Q: What does PBEsol on HSE06 geometries give for a substitutional Mn impurity in diamond cubic Si (charge -1, spin 2, about Cs symmetry, nucleus: Si with 3 Si at 2.33 Å and 1 Mn at 2.43 Å, 2.43 Å from the atom with the most spin) (remark: may be spin-contaminated; the isotropic part lacks core polarization)?
A: The ²⁹Si isotropic hyperfine coupling constant is 17.7 MHz and the anisotropic ²⁹Si hyperfine constant b (A∥ = a + 2b) is -1.31 MHz.

Q: What does PBEsol on HSE06 geometries give for C on the O site in α-quartz SiO₂ (P3₂21, trigonal) (charge +1, spin 1/2, about C1 symmetry, nucleus: Si with 4 O at 1.59 to 1.67 Å, 2.84 Å from the atom with the most spin) (remark: this charge is never the stable one; the isotropic part lacks core polarization)?
A: The ²⁹Si isotropic hyperfine coupling constant is 3.37 MHz and the anisotropic ²⁹Si hyperfine constant b (A∥ = a + 2b) is 0.83 MHz.

Task: estimate the DD-PBE0 on HSE06 geometries result for a pair made of N on the C site and a vacancy on the C sublattice in 3C-SiC (3C polytype, charge 0, spin 1/2, about Cs symmetry, nucleus: Si with 4 C at 1.88 to 1.89 Å, 3.06 Å from the atom with the most spin, mean of 2 alike) (remark: the isotropic part lacks core polarization).
Answer: ²⁹Si isotropic hyperfine coupling constant -16.6 MHz and anisotropic ²⁹Si hyperfine constant b (A∥ = a + 2b) -2.33 MHz

Q: What does DD-PBE0 on HSE06 geometries give for P on the Si site in β-Si₃N₄ (P6₃/m, hexagonal) (charge -2, spin 1/2, about C1 symmetry, nucleus: Si with 4 N at 1.72 to 1.75 Å, 2.59 Å from the atom with the most spin) (remark: this charge is never the stable one; the isotropic part lacks core polarization)?
A: The ²⁹Si isotropic hyperfine coupling constant is -13.1 MHz and the anisotropic ²⁹Si hyperfine constant b (A∥ = a + 2b) is -2.09 MHz.